Computed values

Compound; Case; Method; Remark; Result
HfO2 on the In-terminated InP(001) surface; "In atom (bonded to 1 H at 1.75 Å, 2 O at 2.19 to 2.43 Å and 2 P at 2.51 to 2.58 Å; 0.9 Å into the InP from the interface) in a stack"; HSE06 ΔSCF; "atoms' shifts narrowly missed their lab check; one small model of the interface"; In 3d BE shift (reference: mean peak position inside the InP) -0.32 eV
underdense amorphous InGaZnO4 of density 4.75 g/cm³; "O atom (neighbours Ga at 1.91 Å (which has 4 O), In at 2.14 Å (5 O), Zn at 2.20 Å (3 O), In at 2.21 Å (4 O); 2.54 Å from the defect) at an O vacancy holding one H (charge +1; as H on metal; the missing O was bonded to 1 In, 1 Ga and 2 Zn; nearest metals Zn at 1.7 Å, Zn at 1.9 Å, Ga at 2.2 Å, In at 2.5 Å and Zn at 3.1 Å)"; r²SCAN ΔSCF; "not checked against measurements; a learned potential made the glass; without the cell's charged background, about 0.2 eV higher per unit of positive charge"; O 1s BE shift vs. mean O BE of the defect-free film 0.80 eV